DFT results

When BaRuP (P4/mmm) (NM calculation) is calculated with r²SCAN+rVV10, the heat of formation is -0.92 eV per atom.
We ran DFT-PBE on L10 FeNi and found that its heat of formation is -0.07 eV per atom.
We ran r²SCAN+rVV10 on Cs3Cu2I5 (Pnma) and found that its heat of formation is -1.16 eV per atom.
When NdCuAl (P-62m) is calculated with DFT (r2SCAN), the heat of formation is -0.41 eV per atom.
When CsSnCl3 (Pnma) is calculated with r²SCAN+rVV10, the heat of formation is -1.72 eV per atom.
When PrRh3Ge7 (P4bm) is calculated with DFT (r2SCAN), the heat of formation is -0.43 eV per atom.
When LaBi2O4Br (P4/mmm) is calculated with r²SCAN+D4, the heat of formation is -2.17 eV per atom.
We ran DFT (r2SCAN) on elpasolite Na2LiAlH6 and found that its heat of formation is -0.30 eV per atom.
We ran DFT (r2SCAN) on TiBH (Cmcm) and found that its heat of formation is -0.74 eV per atom.
When ErZrRu2 (Fm-3m) is calculated with DFT (r2SCAN), the heat of formation is -0.60 eV per atom.
When KGaGeTe4 (I-4) is calculated with DFT (r2SCAN), the heat of formation is -0.48 eV per atom.
We ran DFT (r2SCAN) on CaNi2B2 (I4/mmm) and found that its heat of formation is -0.29 eV per atom.
We ran DFT (r2SCAN) on SrIF (R-3m) and found that its heat of formation is -3.01 eV per atom.
When Na2SnO3 (C2/m) is calculated with r²SCAN+rVV10, the heat of formation is -1.98 eV per atom. Experiment gives Na2SnO3 (phase not stated) a formation enthalpy of -276 kcal/mol (298 K).
We ran r²SCAN+rVV10 on Th2N2Se (P-3m1) and found that its heat of formation is -2.24 eV per atom.
We ran DFT (r2SCAN) on Tb2AlC2H (R-3m) and found that its heat of formation is -0.54 eV per atom.
When ordered BaCd0.8Zn1.2O3 (C2/m) is calculated with DFT (r2SCAN), the heat of formation is -1.91 eV per atom.
We ran DFT (r2SCAN) on ThRu2SiC (Cmcm) and found that its heat of formation is -0.68 eV per atom.
When Ca3In2O6 (C2/m) is calculated with DFT (r2SCAN), the heat of formation is -2.52 eV per atom.
When ordered TmNi2In0.5Ga0.5 (Pmm2) is calculated with DFT (r2SCAN), the heat of formation is -0.53 eV per atom.
When Rb2CdO2 (Pbcn) is calculated with DFT (r2SCAN), the heat of formation is -1.25 eV per atom.
When K2LiTlCl6 (Fm-3m) is calculated with r²SCAN+rVV10, the heat of formation is -1.73 eV per atom.
When NaSrPO4 (P3m1) is calculated with DFT (r2SCAN), the heat of formation is -2.85 eV per atom.
We ran DFT (r2SCAN) on SrLaH5 (C2/m) and found that its heat of formation is -0.67 eV per atom.
We ran DFT (r2SCAN) on AcGaGe (P6/mmm) and found that its heat of formation is -0.75 eV per atom.
When BiTh3O5 (P4/nmm) is calculated with r²SCAN+rVV10, the heat of formation is -3.60 eV per atom.
We ran DFT (r2SCAN) on ordered Mg0.5Zn0.5Pt (P4/mmm) and found that its heat of formation is -0.78 eV per atom.
When Cs2ZnO2 (Ibam) is calculated with DFT-PBEsol, the heat of formation is -1.29 eV per atom.
When AgCuZnI4 (I-4) is calculated with DFT (r2SCAN), the heat of formation is -0.45 eV per atom.
We ran DFT (r2SCAN) on wolframite-type ScTaO4 (P2/c) and found that its heat of formation is -3.48 eV per atom.
When LaRhSi (P213) is calculated with DFT (r2SCAN), the heat of formation is -1.05 eV per atom.
When Na2ZrCl6 (R-3) is calculated with r²SCAN+rVV10, the heat of formation is -2.18 eV per atom. As measured, Na2ZrCl6 (P-3m1) has a formation enthalpy of -2.113 eV/atom (298 K).